| Compound | Symmetry | Case | Functional | Remark | Result | observed |
|---|---|---|---|---|---|---|
| Tm₈Te | No. 189 | face: (0 0 1) | r²SCAN | - | mean surface energy of the equilibrium shape 1.12 J/m²; share of the equilibrium shape on its main form of face 29 %; flatness of the equilibrium shape 1; elongation of the equilibrium shape 1.1; sphericity of the equilibrium shape 0.97; share of the equilibrium shape on {0001} 3 % | - |
| VS | No. 59 | - | GGA-PBEsol | - | density 5.20 g/cm³; energy above competing phases 271 meV/atom; states at Fermi level 1.13 per eV per atom | VS (phase not stated): density = 4.89 g/cm³ (specific gravity) |
| La2Ga4O9 | Pnma | - | r2SCANh | - | energy of formation -2.6 eV/atom | - |
| TlTi₂OTe₂ | No. 123 | - | r²SCAN | - | net moment 0.0 μB/atom | - |
| CsScO₂(112̄6) slab | No. 166 | - | r2SCAN+rVV10 | - | surface energy 0.5 J/m2 | - |
| SrHf20Se12 | R-3m | - | r²SCAN | - | volume 21 Å³/atom | - |
| MoGaGe | P6122 | - | r²SCAN | - | volume 15 Å³/atom | - |
| Ag₂CdGeO₄ | No. 121 | face: (0 0 1) | r2SCAN, with faces that a learned potential relaxed and DFT didn't | - | formation energy of a 5 nm particle, from slabs that a learned potential relaxed and DFT didn't -0.928 eV per atom | - |
| Tl₂Cu₃SnO₆(0001) slab | No. 164 | - | r2SCAN+U+rVV10 | - | surface energy 0.3 J/m2 | - |
| SrNb2Se4 | P212121 | - | r²SCAN | - | net moment 0.0 μB/atom | - |
| CuScTi₂S₆ | No. 8 | - | r²SCAN | - | bulk modulus 53 GPa | - |
| MgB₂C₂ | No. 167 | - | HSE06 | - | theoretical band gap 1.3 eV | - |
| LaRh₂P₂(112) slab | No. 129 | - | r²SCAN | - | work function 3.9 eV | - |
| MoGeSb(001) slab | No. 129 | - | GGA-PBEsol | - | surface energy 0.7 J/m2 | - |
| Cu3O4 | C2/c | - | r2SCAN+U+rVV10 | - | shear modulus 40 GPa; Young's modulus 103 GPa | - |
| Pb₄Fe₃O₈Cl | No. 127 | - | r2SCAN+U | - | energy of formation -1.5 eV/atom | - |
| Co₃NiGe₄(011) slab | No. 6 | slab: large | r²SCAN | - | adsorption energy of H by r2SCAN -0.39 eV; adsorption energy of S by r2SCAN -1.31 eV; adsorption energy of H less that of S by r2SCAN 0.92 eV | - |
| Ti₄Al₃Si | No. 123 | - | r²SCAN | - | volume 16 Å³/atom | - |
| AgBiS₂ | No. 62 | - | r2SCAN+rVV10 | - | theoretical least direct gap 1.49 eV | - |
| Y₂Te₃(0001) slab | No. 166 | - | r²SCAN | - | surface energy 0.0 J/m2 | - |
| BeNb₄S₄ | No. 140 | NSP calculation | r²SCAN | - | energy of formation -0.9 eV/atom | - |
| Ti2Ni4Pd5Al | P4/mmm | - | LDA | - | bulk modulus 224 GPa | - |
| AgPtF6 | P-1 | - | r²SCAN | - | largest atomic moment 0.48 μB; magnetisation 0.00 T; lead of parallel spins over the best other order -1 meV per magnetic atom | - |
| YPtAs(112̄2) slab | No. 187 | - | r²SCAN | - | surface energy 1.1 J/m2 | - |
| K3Li5Bi2 | P-3m1 | - | GGA-PBEsol | - | shear modulus 5 GPa; Young's modulus 14 GPa | - |
| GeS₂ | No. 72 | P substituting for S (P_S) | the study of a defect (r2SCAN+rVV10, along one configuration coordinate) | relaxed again to an a axis 7% shorter than its try's | width of the defect's emission band at half its height, at 300 K 0.33 eV; defect's Huang-Rhys factor 8.5 | - |
| Mn₅Ga₃ | No. 65 | - | r²SCAN | - | shear modulus 55 GPa; Young's modulus 135 GPa | - |
| anti-Ruddlesden-Popper Sr₄P₂O | No. 139 | - | r²SCAN | - | energy of formation -1.8 eV/atom | - |
| RbSrRu₃RhAs₄ | No. 25 | - | r²SCAN | - | bulk modulus 61 GPa | - |
| Na₃As(112̄0) slab | No. 185 | - | r2SCAN+rVV10 | - | ionization energy 2.8 eV | - |
| Ni₄PdPtIr₂O₁₆(010) slab | No. 35 | - | r²SCAN | - | surface energy 0.7 J/m2 | - |
| KPtCu | Imma | - | r2SCAN+rVV10 | - | density 9.00 g/cm³; cohesive energy 3.76 eV/atom; states at Fermi level 0.19 per eV per atom | - |